Simulation summary

reaction HF + Ge(SiH3)4 → GeF(SiH3)3 + SiH4 in aqueous solution, undissociated molecules at 1 mol/L in pure water, no explicit solvent / ωB97M-V/SMD//B3LYP-D4 (remark: checked against only a few measurements; the continuum hydrates HF too weakly) / ΔG_rxn at 25 °C -15.7 kJ mol⁻¹ / reaction electronic energy -3.6 kJ mol⁻¹
forward reaction of the aqueous equilibrium Si(OH)3(OB(OH)2) + H2O2 ⇌ B(OH)2(OOH) + Si(OH)4, undissociated molecules at 1 mol/L in pure water, no explicit solvent / PBE0-D3(BJ)/SMD//B3LYP-D4 (remark: checked against only a few measurements) / ΔG_rxn at 25 °C 5.6 kJ mol⁻¹
aqueous reaction H3PO4 + Sc(OH)2(NHSc(OH)2(H2O))(H2O) → Sc(OH)2(OP(O)(OH)2)(H2O) + Sc(OH)2(NH2)(H2O), undissociated molecules at 1 mol/L in pure water, no explicit solvent / ωB97M-V/SMD//B3LYP-D4 (remark: checked against only a few measurements) / ΔG_rxn at 25 °C -106.3 kJ mol⁻¹ / reaction electronic energy -105.1 kJ mol⁻¹
reaction H2O2 + Ge(OH)3(OSiH3) → Ge(OH)3(OOH) + SiH3(OH) in aqueous solution, undissociated molecules at 1 mol/L in pure water, no explicit solvent / ωB97M-V/C-PCM//B3LYP-D4 (remark: checked against only a few measurements) / ΔG_rxn at 25 °C 22.3 kJ mol⁻¹